Simulation summary

Compound & System & Method & Cl kinetic energy perpendicular to the surface at 193.04 fs [eV] \\
\hline
Si(100)-2×1 fully covered by Cl-Si-Si-Cl dimers & recoil ejection of Cl from the surface, kick 50° from the outward normal at a random open azimuth to the Cl atom, which has 1 Cl-Si bond to the surface and is outermost, 1.18 nm² cell at 0 K, one trajectory after a recoil of 5.899 eV & r2SCAN molecular dynamics & 0.43 \\